Task: estimate the hybrid DFT (HSE06) result for Ga3B2NP4 (R3m, rhombohedral).
Answer: electron effective mass 0.23 m_e

Task: estimate the rVV10 result for GeSbS3 (R-3) (on the lattice of GeSbSe3) (remark: without LO-TO splitting).
Answer: highest zone-center phonon 344 cm-1

Q: What does MACE-MPA-0 (machine-learned potential) give for ordered In1.5Al0.5Te3 (R3, rhombohedral)?
A: The elastic constant C11 is 53.33 GPa, the elastic constant C12 is 48.45 GPa, the elastic constant C13 is 27.11 GPa, the elastic constant C33 is 51.18 GPa and the elastic constant C44 is -3.58 GPa.

Task: estimate the DFT-PBEsol result for AgLa2C3O9F (P-6m2).
Answer: static dielectric constant 11.7